{"formula": "indium zinc oxide (amorphous, 1 In per 3 Zn)", "case": "Zn atom (bonded to 4 O; to 5 O without the defect; 2.28 Å from the defect) at an O vacancy (charge +2; the missing O was bonded to 1 In and 3 Zn; nearest metals Zn at 2.3 Å, In at 2.3 Å, Zn at 2.6 Å, Zn at 2.7 Å and Zn at 2.7 Å)", "xc": "HSE06 on r2SCAN geometries", "remark": "such values missed their lab check; a learned potential made the glass", "C_Q (e²qQ/h) of ⁶⁷Zn [MHz]": 15.7}
{"formula": "indium zinc oxide (amorphous, 5 In per 1 Zn)", "case": "Zn atom (bonded to 4 O at 1.92 to 2.02 Å), defect-free, quenched sample 7", "xc": "HSE06 on r2SCAN geometries", "remark": "such values missed their lab check; a learned potential made the glass", "C_Q (e²qQ/h) of ⁶⁷Zn [MHz]": -15.5}
{"formula": "indium zinc oxide (amorphous, 1 In per 5 Zn)", "case": "Zn atom (bonded to 4 O; 2.74 Å from the defect) at interstitial H (charge +1; as a hydroxyl; nearest metals Zn at 2.4 Å, Zn at 2.4 Å, Zn at 2.5 Å, In at 2.7 Å and Zn at 2.7 Å)", "xc": "LAK on r2SCAN geometries", "remark": "such values missed their lab check; a learned potential made the glass", "C_Q (e²qQ/h) of ⁶⁷Zn [MHz]": 13.0}
{"formula": "amorphous InGaZnO4 (cooled at 3 K/ps)", "case": "Zn atom (bonded to 5 O; 3.53 Å from the defect) at an O vacancy (charge +2; the missing O was bonded to 2 In and 1 Ga; nearest metals In at 2.0 Å, Ga at 2.1 Å, Ga at 2.5 Å, In at 2.7 Å and Ga at 3.3 Å)", "xc": "HSE06 on r2SCAN geometries", "remark": "such values missed their lab check; a learned potential made the glass", "C_Q (e²qQ/h) of ⁶⁷Zn [MHz]": 13.6}
{"formula": "gallium zinc oxide (amorphous, 1 Ga per 5 Zn)", "case": "Zn atom (bonded to 4 O at 1.88 to 2.05 Å), defect-free, quenched sample 6", "xc": "r2SCAN meta-GGA", "remark": "such values missed their lab check; a learned potential made the glass", "C_Q (e²qQ/h) of ⁶⁷Zn [MHz]": 20.8, "electric field gradient asymmetry parameter": 0.80}
{"formula": "amorphous In-Zn oxide (In:Zn = 2:1)", "case": "Zn atom (bonded to 4 O at 1.91 to 2.05 Å), defect-free, quenched sample 7", "xc": "HSE06 on r2SCAN geometries", "remark": "such values missed their lab check; a learned potential made the glass", "C_Q (e²qQ/h) of ⁶⁷Zn [MHz]": -14.0}
{"formula": "amorphous mixed oxide of indium, gallium and zinc in the atomic proportions 1:1:2", "case": "Zn atom (bonded to 4 O; 3.38 Å from the defect) at interstitial H (charge +1; as a hydroxyl; nearest metals Zn at 2.4 Å, Zn at 2.6 Å, Ga at 2.6 Å, In at 2.8 Å and Ga at 2.8 Å)", "xc": "HSE06 on r2SCAN geometries", "remark": "such values missed their lab check; a learned potential made the glass", "C_Q (e²qQ/h) of ⁶⁷Zn [MHz]": -7.4}
{"formula": "amorphous mixed oxide of indium, gallium and zinc in the atomic proportions 1:2:1", "case": "Zn atom (bonded to 4 O; 3.96 Å from the defect) at an O vacancy (charge +2; the missing O was bonded to 1 In, 1 Ga and 1 Zn; nearest metals Zn at 2.5 Å, In at 2.8 Å, Ga at 2.9 Å, Ga at 3.2 Å and Zn at 3.3 Å)", "xc": "HSE06 on r2SCAN geometries", "remark": "such values missed their lab check; a learned potential made the glass", "C_Q (e²qQ/h) of ⁶⁷Zn [MHz]": 27.7}
{"formula": "amorphous Ga-Zn oxide (Ga:Zn = 1:1)", "case": "Zn atom (bonded to 4 O at 1.91 to 2.14 Å), defect-free, quenched sample 8", "xc": "r2SCAN meta-GGA", "remark": "such values missed their lab check; a learned potential made the glass", "C_Q (e²qQ/h) of ⁶⁷Zn [MHz]": 28.6, "electric field gradient asymmetry parameter": 0.57}
{"formula": "amorphous mixed oxide of indium, gallium and zinc in the atomic proportions 2:1:2", "case": "Zn atom (bonded to 4 O; 2.34 Å from the defect) at interstitial H (charge -1; as a hydroxyl; nearest metals Zn at 2.3 Å, Zn at 2.4 Å, In at 2.4 Å, Zn at 2.5 Å and Ga at 3.3 Å)", "xc": "r2SCAN meta-GGA", "remark": "such values missed their lab check; a learned potential made the glass; it may ionize in a larger cell; metals trap two of the electrons, and in HSE06 such forms are almost never as stable as charge +1", "C_Q (e²qQ/h) of ⁶⁷Zn [MHz]": -14.6, "electric field gradient asymmetry parameter": 0.81}
{"formula": "amorphous In-Ga-Zn oxide (In:Ga:Zn = 1:3:2)", "case": "Zn atom (bonded to 4 O; 3.41 Å from the defect) at interstitial H (charge +1; as a hydroxyl; nearest metals Ga at 2.5 Å, Ga at 2.5 Å, Ga at 3.3 Å, Zn at 3.4 Å and Ga at 3.5 Å)", "xc": "LAK on r2SCAN geometries", "remark": "such values missed their lab check; a learned potential made the glass", "C_Q (e²qQ/h) of ⁶⁷Zn [MHz]": 25.7}
{"formula": "amorphous mixed oxide of indium, gallium and zinc in the atomic proportions 2:1:3", "case": "Zn atom (neighbours O at 1.97, 2.10, 2.12 and 2.14 Å; H at 1.65 Å; nearest metal Zn at 2.67 Å; 1.65 Å from the defect) at an O vacancy holding one H (charge -1; as H on metal; the missing O was bonded to 1 In and 3 Zn; nearest metals In at 1.6 Å, Zn at 2.0 Å, Zn at 2.0 Å, Zn at 2.2 Å and Zn at 3.1 Å)", "xc": "r2SCAN meta-GGA", "remark": "such values missed their lab check; a learned potential made the glass; it may ionize in a larger cell; metals trap two of the electrons, and in HSE06 such forms are almost never as stable as charge +1", "C_Q (e²qQ/h) of ⁶⁷Zn [MHz]": -23.2, "electric field gradient asymmetry parameter": 0.71}
{"formula": "gallium zinc oxide (amorphous, 1 Ga per 2 Zn)", "case": "Zn atom (bonded to 5 O; 3.85 Å from the defect) at an O vacancy holding one H (charge +1; as H on metal; the missing O was bonded to 1 Ga and 3 Zn; nearest metals Zn at 1.7 Å, Zn at 2.3 Å, Zn at 2.5 Å, Zn at 2.6 Å and Ga at 3.3 Å)", "xc": "HSE06 on r2SCAN geometries", "remark": "such values missed their lab check; a learned potential made the glass; includes a lasting rearrangement of the glass", "C_Q (e²qQ/h) of ⁶⁷Zn [MHz]": 22.9}
{"formula": "amorphous In-Zn oxide (In:Zn = 1:2)", "case": "Zn atom (bonded to 4 O; 3.86 Å from the defect) at interstitial H (charge -1; as H on metal; nearest metals Zn at 1.6 Å, In at 2.2 Å, Zn at 2.4 Å, Zn at 3.1 Å and In at 3.3 Å)", "xc": "r2SCAN meta-GGA", "remark": "such values missed their lab check; a learned potential made the glass; usually not the lowest form at this charge", "C_Q (e²qQ/h) of ⁶⁷Zn [MHz]": -28.9, "electric field gradient asymmetry parameter": 0.52}
{"formula": "amorphous mixed oxide of indium, gallium and zinc in the atomic proportions 1:1:4", "case": "Zn atom (bonded to 4 O at 1.99 to 2.05 Å), defect-free, quenched sample 6", "xc": "r2SCAN meta-GGA", "remark": "such values missed their lab check; a learned potential made the glass", "C_Q (e²qQ/h) of ⁶⁷Zn [MHz]": 34.7, "electric field gradient asymmetry parameter": 0.26}
{"formula": "amorphous mixed oxide of indium, gallium and zinc in the atomic proportions 2:3:1", "case": "Zn atom (bonded to 5 O; 2.84 Å from the defect) at an O vacancy holding two H (charge +2; as one H on metal and a hydroxyl; the missing O was bonded to 1 In, 2 Ga and 1 Zn; nearest metals Ga at 1.8 Å, Ga at 2.3 Å, In at 2.4 Å, Zn at 2.8 Å and Ga at 3.4 Å)", "xc": "HSE06 on r2SCAN geometries", "remark": "such values missed their lab check; a learned potential made the glass", "C_Q (e²qQ/h) of ⁶⁷Zn [MHz]": 22.0}
{"formula": "amorphous mixed oxide of indium, gallium and zinc in the atomic proportions 1:4:1", "case": "Zn atom (bonded to 4 O at 1.94 to 2.03 Å), defect-free, quenched sample 6", "xc": "r2SCAN meta-GGA", "remark": "such values missed their lab check; a learned potential made the glass", "C_Q (e²qQ/h) of ⁶⁷Zn [MHz]": -18.5, "electric field gradient asymmetry parameter": 0.47}
{"formula": "amorphous mixed oxide of indium, gallium and zinc in the atomic proportions 5:1:3", "case": "Zn atom (bonded to 4 O; 3.25 Å from the defect) at interstitial H (charge +1; as a hydroxyl; nearest metals Zn at 2.6 Å, In at 2.6 Å, In at 2.7 Å, In at 2.7 Å and In at 2.8 Å)", "xc": "LAK on r2SCAN geometries", "remark": "such values missed their lab check; a learned potential made the glass", "C_Q (e²qQ/h) of ⁶⁷Zn [MHz]": -18.0}
{"formula": "indium zinc oxide (amorphous, 1 In per 1 Zn)", "case": "Zn atom (bonded to 4 O at 1.93 to 2.08 Å), defect-free, quenched sample 6", "xc": "r2SCAN meta-GGA", "remark": "such values missed their lab check; a learned potential made the glass", "C_Q (e²qQ/h) of ⁶⁷Zn [MHz]": -20.2, "electric field gradient asymmetry parameter": 0.41}
{"formula": "amorphous mixed oxide of indium, gallium and zinc in the atomic proportions 1:3:6", "case": "Zn atom (bonded to 5 O; 3.64 Å from the defect) at an O vacancy holding one H (charge -1; as H on metal; the missing O was bonded to 4 Zn; nearest metals Zn at 1.6 Å, Zn at 1.8 Å, Zn at 1.8 Å, Zn at 2.3 Å and Zn at 3.1 Å)", "xc": "r2SCAN meta-GGA", "remark": "such values missed their lab check; a learned potential made the glass; metals trap two of the electrons, and in HSE06 such forms are almost never as stable as charge +1", "C_Q (e²qQ/h) of ⁶⁷Zn [MHz]": -18.0, "electric field gradient asymmetry parameter": 0.68}
{"formula": "gallium zinc oxide (amorphous, 2 Ga per 1 Zn)", "case": "Zn atom (bonded to 4 O; 2.73 Å from the defect) at interstitial H (charge -1; as a hydroxyl; nearest metals Ga at 2.4 Å, Zn at 2.5 Å, Zn at 2.7 Å, Ga at 3.2 Å and Ga at 3.2 Å)", "xc": "LAK on r2SCAN geometries", "remark": "such values missed their lab check; a learned potential made the glass; metals trap two of the electrons", "C_Q (e²qQ/h) of ⁶⁷Zn [MHz]": 7.8}